{"formula": "rhombohedral ZnBeS2", "sg": "R3m, #160", "xc": "DFT (r2SCAN)", "density [g cm⁻³]": 3.39, "ΔE vs. competing phases [meV per atom]": 51, "cohesive energy [eV atom⁻¹]": 3.85}
{"formula": "orthorhombic CrAsO4", "sg": "Pnma, #62", "xc": "r2SCAN+U", "density [g cm⁻³]": 4.70, "ΔE vs. competing phases [meV per atom]": 19}